DFT results

* orthorhombic KCN (Pmmn): HSE06 (remark: in the model cell's axes, which needn't be the real crystal's) elastic stiffness coefficient c11 26.4 GPa, elastic stiffness coefficient c12 4.4 GPa, elastic stiffness coefficient c13 17.3 GPa, elastic stiffness coefficient c33 37.7 GPa, elastic stiffness coefficient c44 2.2 GPa, elastic stiffness coefficient c66 4.9 GPa